Calculated properties

Formula	Space group	System	Theory	Proportion of the equilibrium crystal habit covered by {113} faces [%]
Ga4O8Ti	#12	face: (1 1 3)	r2SCAN	0.0